Computed values

Within optB88-vdW on rev-vdW-DF2 geometries, an ordered monolayer of the phosphonic acid C11H26NO3P (R-PO(OH)2 → RPO3H* + H*, R = 11-aminoundecyl, H* on a surface anion) on adsorbate-free GaN(10-10) (packing density 2.43 molecules/nm², 2 per supercell) (remark: this kind of calculation missed its lab check; such changes were mostly too negative; protons moved, so the layer isn't quite the equation's product) is found to have a change in work function on coating (the step in the vacuum level, with no band bending) of 0.53 eV.
An ordered monolayer of the phosphonic acid C18H39O3P (R-PO(OH)2 → RPO3H* + ½ H2, R = octadecyl) on bare Ir(111) (5.24 molecules per nm², 1 per cell) was studied in rev-vdW-DF2 (remark: this kind of calculation missed its lab check; such changes were mostly too negative), where its change in work function on coating equals -2.73 eV.
Within BEEF-vdW on rev-vdW-DF2 geometries, an ordered monolayer of the silanetriol C7H10O3Si (O-H* + R-Si(OH)3 → O-Si(OH)2R* + H2O, R = benzyl) on OH-saturated 4H-SiC(0001), each outermost Si carrying one OH (packing density 4.88 molecules/nm², 2 per supercell) (remark: this kind of calculation missed its lab check; on the hexagonally stacked one of this polytype's two terraces; such changes were mostly too negative; the silanes aren't cross-linked; the uncoated slab has two close forms, which differ in work function) is found to have a change in work function on coating (the step in the vacuum level, with no band bending) of 0.08 eV.
Within rev-vdW-DF2, an ordered monolayer of the alcohol C12H26O (R-OH → RO* + ½ H2, R = dodecyl) on bare Rh(111) (5.36 molecules per nm², 1 per cell) (remark: this kind of calculation missed its lab check; such changes were mostly too negative) is found to have a change in work function on coating of -1.67 eV.
An ordered monolayer of the alcohol C8H18O (R-OH → RO* + ½ H2, R = octyl) on adsorbate-free NiAl(110) (packing density 3.46 molecules/nm², 2 per supercell) was studied in rev-vdW-DF2 (remark: this kind of calculation missed its lab check; such changes were mostly too negative), where its change in work function on coating equals -1.77 eV.
An ordered monolayer of the thiol C12H23F3S (R-SH → RS* + ½ H2, R = 12,12,12-trifluorododecyl) on Al(111) (clean surface) (packing density 3.63 molecules/nm², 1 per supercell) was studied in BEEF-vdW on rev-vdW-DF2 geometries (remark: this kind of calculation missed its lab check; such changes were mostly too negative; a thicker slab binds a little more weakly), where its change in work function on coating equals 0.29 eV.
An ordered monolayer of the phosphonic acid C2H7O3P (R-PO(OH)2 → RPO3H* + H*, R = ethyl, H* on a surface anion) on adsorbate-free AlN(10-10) (packing density 4.32 molecules/nm², 2 per supercell) was studied in rev-vdW-DF2 (remark: this kind of calculation missed its lab check; such changes were mostly too negative; protons moved, so the layer isn't quite the equation's product; the molecules pull a cation off the surface, and may etch it), where its change in work function on coating (the step in the vacuum level, with no band bending) equals -0.70 eV.
An ordered monolayer of the carboxylic acid C13H23F3O2 (R-COOH → RCOO* + H*, R = 12,12,12-trifluorododecyl, H* on a surface anion) on bare wurtzite ZnO(10-10) (2.39 molecules per nm², 2 per cell) was studied in optB88-vdW on rev-vdW-DF2 geometries (remark: this kind of calculation missed its lab check; such changes were mostly too negative), where its change in work function on coating (the step in the vacuum level, with no band bending) equals -0.67 eV.